[DFT (r2SCAN)] antifluorite K2O: magnetization M = 0.00 μB per atom
[DFT (r2SCAN)] TaFeP (Pnma): ρ = 11.92 g cm⁻³, ΔE vs. competing phases = -47 meV atom⁻¹, E_coh = 6.07 eV per atom, DOS at EF = 0.23 per eV per atom
[DFT (PBE)] KLa3Sb2 (P4/nmm): ρ = 5.35 g cm⁻³, ΔE vs. competing phases = 138 meV atom⁻¹, E_coh = 3.91 eV per atom, DOS at EF = 0.90 per eV per atom
[VASP (PBEsol with hybrid band edges)] CdTe doped to 10^17.3 cm⁻³ with arsenic and grown at 600 °C with the anion chemical potential a fraction 0.1 of the way from the anion-poor to the anion-rich limit (remark: in holes, at the solubility limit): log₁₀ of the upper limit on doping in cm⁻³ = 16.99